Computed values

Within PBE0-D3(BJ) on r2SCAN+rVV10 geometries, the reaction Si-CH3 + HCl → Si-Cl + CH4 of one molecule with one Si-CH3 bond in organosilicate glass (SiCOH) with CH3/Si = 1/3 (Si30C10O55H30 model) (1.84 Å bond selected for a low-energy activated complex, first shell of 3 O and 1 C for the attacked Si, 3 H and 1 Si for the leaving C, Si–C–neighbor angles 111°, 111°, 111°) (remark: the glass is a bond-switching model) is found to have a calculated E_g (Γ point, unreacted cell without the molecule) of 7.95 eV, a calculated Γ–Γ gap of the periodic cell at the reactant-complex geometry of 7.98 eV, a calculated E_LUMO − E_HOMO at Γ for the TS cell of 6.37 eV and a calculated product-state energy gap of the cell at the Gamma point of 8.07 eV.

The reaction [C4H11O3P]* + Ru(dmbd)(CO)3 → [C4H11O3P]Ru(dmbd)(CO)2* + CO (Ru(dmbd)(CO)3 = tricarbonyl(2,3-dimethylbutadiene)ruthenium) at a full inhibitor layer of butylphosphonic acid (bound by BuPO3H2 → PC4H10O3* + ½ H2; 5.7 per nm²) on bare Ru(0001) surface (1.57 nm² surface unit cell) was studied in rev-vdW-DF2//r2SCAN+rVV10 (remark: not checked against measurements; from a constrained structure, not a true saddle; the reference layer relaxed to a lower form), where its E_TS − E(separated reactants) equals 6.68 eV and its E_TS − E_IS, with the adsorbed state as initial state (IS) equals 7.12 eV.